Computed values

With PBEsol ΔSCF on HSE06 geometries, we obtain for an O atom (bonded to 1 S at 1.67 Å and 2 Al at 1.93 to 1.99 Å; bonded to the added S; 0.1 Å into the amorphous InGa3Zn2O8 from the interface) at an O vacancy with added S (charge +2; 1.4 Å into the amorphous InGa3Zn2O8 from the interface) in a stack of a-Al2O3 on a-InGa3Zn2O8 (remark: atoms' shifts narrowly missed their lab check; one small model of the interface; includes a wider rearrangement of the stack; an unsure alignment; atoms move off their sites) a core-level O 1s binding-energy shift (relative to the mean line inside the amorphous InGa3Zn2O8 without the defect) of 1.87 eV, an initial-state part of the O 1s shift (relative to the mean line inside the amorphous InGa3Zn2O8 without the defect) of 1.43 eV and a final-state (screening) part of the O 1s shift (relative to the mean line inside the amorphous InGa3Zn2O8 without the defect) of 0.44 eV.
Calculations on an ordered monolayer of the thiol C11H25NS (R-SH → RS* + ½ H2, R = 11-aminoundecyl) on bare (110)-oriented tungsten surface (3.54 × 10¹⁴ molecules/cm², 1 per cell) with BEEF-vdW on rev-vdW-DF2 geometries (remark: not checked against measurements) yield a reaction energy per molecule (from the uncoated surface and the gas, negative if favourable) of -2.95 eV and a work function of the uncoated surface of 5.05 eV.
With LAK on r²SCAN geometries, we obtain for an In atom (neighbours O at 2.06, 2.14, 2.26, 2.27, 2.32 and 2.40 Å; nearest metal In at 3.19 Å; 5.8 Å from the defect) at an O vacancy holding one H (charge 0; as H on metal; the missing O was bonded to 4 In; nearest metals In at 2.4 Å, In at 2.5 Å, In at 2.5 Å, In at 2.5 Å and In at 2.6 Å) in amorphous In2O3 (remark: not checked against measurements; a learned potential made the glass; it may ionize in a larger cell; the isotropic part lacks core polarization; this form is never the stable one in HSE06) an isotropic ¹¹⁵In hyperfine coupling of 80.0 MHz, a principal ¹¹⁵In hyperfine value (smallest in size) of 78.0 MHz, a principal ¹¹⁵In hyperfine value (middle in size) of 78.0 MHz and a principal ¹¹⁵In hyperfine value (largest in size) of 85.0 MHz.
With PBEsol on r²SCAN+rVV10 geometries, we obtain for a shorted capacitor of wurtzite AlN (0001) between Pt(111) electrodes (8 cation planes thick, fcc Pt strained to fit the film, abrupt single-domain model, with 1 N added for each outermost cation at its top interface, polarized toward the top interface) (remark: not checked against measurements; an electrode reconstructed; an electrode reconstructed in the reference capacitor; includes any change in the interface's reconstruction) an energy change from the stoichiometric interface (relative to N2 at 0 K, uncorrected) of 0.97 eV per N added.